Calculated properties

Co2Ni3Si10 (C2/m) | PET-OMat-S (machine-learned potential) | energy of formation -0.42 eV/atom
W₂MoO₉ (Cmmm) | TPSS (remark: doubtful: it includes the strain energy of another functional's geometry) | energy of formation -1.96 eV/atom